Q: What does r²SCAN give for B(N) in BN (F-43m) (net spin 1 μB at charge +1 and 2 μB at charge 0) (remark: the spin is unsure)?
A: The ΔQ (+1/0) is 0.83 amu^½ Å and the largest atom displacement on changing charge state, +1/0 is 0.18 Å.

Task: estimate the HISS result for hydrogen interstitial defect in amorphous In-Al-Zn oxide of metal composition In:Al:Zn = 3:1:2 (Fermi level at the conduction band minimum, against ½H2) (remark: a learned potential made the glass; not checked against measurements; some of its traps are shallow in r2SCAN, and may ionise in a larger cell).
Answer: formation energy spread (1σ) over sites at charge -1 0.34 eV